First-principles data

formula  space group  case  functional  result
HfAs2  Pnma  r2SCAN structure, axes b < a < c  r2SCAN + SOC  ρλ along the a axis at constant λ 69.8 ×10⁻¹⁶ Ω m²; ρ₀λ product along b (constant mean free path approximation) 109 ×10⁻¹⁶ Ω m²; product of bulk resistivity and electron mean free path for current along c, with constant mean free path 183 ×10⁻¹⁶ Ω m²; resistivity-mean free path product ρλ in the constant-λ approximation (from the orientationally averaged conductivity) 104 ×10⁻¹⁶ Ω m²
α-Si$_3$N$_4$  -  Pt$_{\mathrm{Si}}$, on the 6c site with 4 N neighbours at a mean 1.74 Å  r²SCAN  nearest-neighbour Pt–N distance, charge state +2 1.85 Å; Pt dopant offset from the lattice site at q = +2 0.31 Å; nearest-neighbour Pt–N distance, charge state +1 1.87 Å; Pt dopant offset from the lattice site at q = +1 0.34 Å; nearest-neighbour Pt–N distance, charge state -1 2.01 Å; Pt dopant offset from the lattice site at q = -1 0.39 Å